Calculated properties

We ran PBEsol on tetragonal AgIn$_{3}$P$_{2}$Se$_{2}$ in P$\bar{4}$m2 and found that its isotropic shear modulus μ (Hill approximation) is 20.84 GPa, its VRH-averaged elastic modulus E is 56.00 GPa, its C$_{11}$ is 94.51 GPa, its C$_{12}$ is 33.82 GPa, its C$_{13}$ is 50.27 GPa and its C$_{33}$ is 78.80 GPa. When Ti2WPt in Fm-3m is calculated with EAM (force field), the isotropic shear modulus μ (Hill approximation) is 58.32 GPa, the VRH-averaged elastic modulus E is 159.8 GPa, the C$_{11}$ is 242.3 GPa, the C$_{12}$ is 185.6 GPa, the C$_{44}$ is 94.07 GPa and the ν$_{VRH}$ is 0.370. We ran EAM (force field) on Fe7Al2 in P-3m1 and found that its isotropic shear modulus μ (Hill approximation) is 74.22 GPa, its VRH-averaged elastic modulus E is 191.4 GPa, its C$_{11}$ is 266.6 GPa, its C$_{12}$ is 104.2 GPa, its C$_{13}$ is 89.45 GPa and its C$_{33}$ is 266.7 GPa. We ran PBEsol on monoclinic Sr$_{2}$CdPbTe$_{4}$ in P2/m and found that its isotropic shear modulus μ (Hill approximation) is 19.47 GPa, its VRH-averaged elastic modulus E is 50.49 GPa, its ν$_{VRH}$ is 0.296, its v$_{L}$ (polycrystal) is 3.279 km/s and its v$_{t}$ (polycrystal) is 1.764 km/s.